Within MGGAC, triclinic C2ClNO (space group P-1) (P = 1.5 GPa) is found to have a me* of 3.26 m₀.

CuZnHgBSe4 (space group I-4) was studied in GGA-PBEsol (remark: doubtful: the gap is so narrow that the bands may be inverted), where its me* equals 0.05 m₀.

monoclinic PbGe3O8 (space group C2/m) was studied in GGA-PBEsol, where its me* equals 0.16 m₀.

Within vdW-DF3-opt2, fcc Ar (P = 1.5 GPa) is found to have a me* of 0.50 m₀. Experimentally, Ar (solid, Fm-3m) at ambient pressure has an electron mass of 0.5 m_e (from Wannier series of Xe impurity, impurity exciton spectra).

rhombohedral Rb2KAg3Sb2 (rubidium potassium silver antimonide) (space group R-3m) ((10-10) biaxial strain, ε = +2%) was studied in mBJ, where its me* equals 0.40 m₀.

Within GAM, GaLuO3 (space group P2/m) is found to have a me* of 0.42 m₀.

Within r²SCAN, rhombohedral Al7Sb5As2 (space group R3m) ((0001) biaxial strain, ε = -2%) (remark: doubtful) is found to have a me* of 0.35 m₀.

Within DFT-LDA, Pb2ZrTiO6 (space group Pmm2) (+1.5% biaxial strain in the (001) plane, other dimensions held) (remark: doubtful) is found to have a me* of 0.48 m₀.

Within r²SCAN+D3(BJ), Si2HCl5 (space group P21/c) (+1.2% uniaxial strain along [001]) (remark: doubtful) is found to have a me* of 2.24 m₀.

rhombohedral MgAlAsSe (space group R3m) was studied in BEEF-vdW, where its me* equals 0.13 m₀.

Within HISS, C2H4N2NiSe4 (space group P21/c) is found to have a me* of 1.85 m₀.

Within r²SCAN+D3(BJ), monoclinic ZrPtSSe3 (space group Pm) (remark: doubtful) is found to have a me* of 0.47 m₀.

Within r²SCAN, TiSi3O8 (space group P2/m) (remark: doubtful) is found to have a me* of 1.20 m₀.

Within GGA-PBEsol, orthorhombic TaNbN2 (tantalum niobium nitride) (space group Imm2) ((001) biaxial strain, ε = -1%) is found to have a me* of 0.43 m₀.

Within HSE, In3Al3P2As4 (space group P3m1) (+0.75% biaxial strain in the (0001) plane) is found to have a me* of 0.10 m₀.

Within rVV10, C4H5NO3 (space group P212121) (at 2 GPa) (remark: doubtful) is found to have a me* of 5.89 m₀.

orthorhombic CH4N2S (space group P2_12_12) (P = 0.5 GPa) was studied in r²SCAN+rVV10, where its me* equals 1.13 m₀.

Within EV93, InAlW2O8 (space group P-3m1) (remark: doubtful) is found to have a me* of 2.99 m₀.

Within r²SCAN, rhombohedral Cd2Zn3S3Te2 (space group R3m) is found to have a me* of 0.16 m₀.

Within HLE16, orthorhombic Mg2Pb3S3Se2 (space group Imm2) is found to have a me* of 0.43 m₀.

Within HSE06+D3(BJ), monoclinic CH3Cl (space group P2_1/c) is found to have a me* of 2.08 m₀.

rhombohedral NaLi2Rh3S6 (sodium lithium rhodium sulfide) (space group R-3) (uniaxially strained by +1.6% along [0001], zero transverse strain) was studied in GLLB-SC (remark: doubtful), where its me* equals 0.44 m₀.

MgCd3SeTe3 (space group P3m1) was studied in r²SCAN, where its me* equals 0.14 m₀.

Within r²SCAN, orthorhombic Ga2AlB2N5 (space group Imm2) (under +5.4% shear between [010] and [001]) (remark: doubtful) is found to have a me* of 0.45 m₀.

Within HSE, orthorhombic BeSiN2 ((010) biaxial strain, ε = -1%) is found to have a me* of 0.45 m₀.

monoclinic MgCu2SiSSe3 (space group Cm) ((001) biaxial strain, ε = -1.6%) was studied in HSE, where its me* equals 0.20 m₀.

InAlB2N4 (space group I-42m) was studied in GGA-PBEsol, where its me* equals 0.34 m₀.

Within WC, ScInS2 (space group P63/mmc) is found to have a me* of 0.41 m₀.

Within TASK, monoclinic GaAl7P2As6 (space group Pm) ((100) biaxial strain, ε = -2%) is found to have a me* of 0.32 m₀.

monoclinic MgZn2Hg2Te5 (magnesium zinc mercury telluride) (space group Cm) was studied in GGA-PBEsol, where its me* equals 0.05 m₀.

Within HSE06+D3, monoclinic C18H8Se4 (space group P2_1/c) (with the lattice vectors of C18H8S4) is found to have a me* of 2.50 m₀.

Within TASK, orthorhombic Cs4Au2AsP (space group Amm2) is found to have a me* of 0.44 m₀.